First-principles data

NiSi (space group Pnma), zirconium-for-nickel substitution (ZrNi) by GGA-PBEsol (remark: not checked against measurements) -> formation energy relative to that of Zr's most stable site (extreme Ni-rich limit, where a native defect costs no energy) 2.71 eV, formation energy relative to that of Zr's most stable site (extreme Si-rich limit, where a native defect costs no energy) 0.00 eV, formation energy relative to that of Zr's most stable site (chemical potentials midway between their two extremes) 0.65 eV
CuAl2 (space group I4/mcm), off-center Zr_Al by RPBE (remark: not checked against measurements; a host atom left its site as it relaxed) -> formation energy relative to that of Zr's most stable site (extreme Cu-rich limit, where a native defect costs no energy) 0.00 eV, formation energy relative to that of Zr's most stable site (extreme Al-rich limit, where a native defect costs no energy) 0.00 eV, formation energy relative to that of Zr's most stable site (chemical potentials midway between their two extremes) 0.00 eV
MoSi2 (space group I4/mmm), zirconium-for-silicon substitution (ZrSi) by r²SCAN (remark: not checked against measurements) -> formation energy relative to that of Zr's most stable site (extreme Mo-rich limit, where a native defect costs no energy) 0.00 eV, formation energy relative to that of Zr's most stable site (extreme Si-rich limit, where a native defect costs no energy) 5.94 eV, formation energy relative to that of Zr's most stable site (chemical potentials midway between their two extremes) 1.51 eV
CoSi2 (space group Fm-3m), zirconium interstitial (Zr_i) by RPBE (remark: not checked against measurements) -> formation energy relative to that of Zr's most stable site (extreme Co-rich limit, where a native defect costs no energy) 0.23 eV, formation energy relative to that of Zr's most stable site (extreme Si-rich limit, where a native defect costs no energy) 0.00 eV, formation energy relative to that of Zr's most stable site (chemical potentials midway between their two extremes) 0.00 eV